Computed values

When electrons in BaCaPb (Pnma) is calculated with r²SCAN + SOC (remark: The undoped crystal's own electrons and holes change the coefficient by 10 μV/K or more up to 10¹⁹ per cm³ at 600 K and up to 10²⁰ at 900 K, and the second set's often at heavier doping and lower temperature too. Those values hang on the gap, and on giving electrons and holes the same relaxation time. r2SCAN usually makes a gap too narrow), the maximum PF/τ at 300 K is 7.8 ×10¹⁰ W/(m K² s).
We ran r²SCAN + SOC on electrons in 27R-SiC and found that its maximum PF/τ at 300 K is 8.1 ×10¹⁰ W/(m K² s), its maximum PF/τ at 600 K is 18 ×10¹⁰ W/(m K² s) and its maximum PF/τ at 900 K is 39 ×10¹⁰ W/(m K² s).
When electrons in ZrAl8C7 (R-3m) is calculated with r²SCAN + SOC (remark: The undoped crystal's own electrons and holes change the coefficient by 10 μV/K or more up to 10²⁰ per cm³ at 300 K, up to 10²⁰ at 600 K and up to 10²⁰ at 900 K, and the second set's often at heavier doping and lower temperature too. Those values hang on the overlap, and on giving electrons and holes the same relaxation time. r2SCAN can close a real gap. HSE06 gives these bands a gap of 0.30 eV), the maximum PF/τ at 300 K is 8.0 ×10¹⁰ W/(m K² s), the maximum PF/τ at 600 K is 15 ×10¹⁰ W/(m K² s) and the maximum PF/τ at 900 K is 20 ×10¹⁰ W/(m K² s).
When electrons in sulphotsumoite (Bi3Te2S) is calculated with HSE06 + SOC, the maximum PF/τ at 300 K is 9.3 ×10¹⁰ W/(m K² s), the maximum PF/τ at 600 K is 11 ×10¹⁰ W/(m K² s) and the maximum PF/τ at 900 K is 14 ×10¹⁰ W/(m K² s).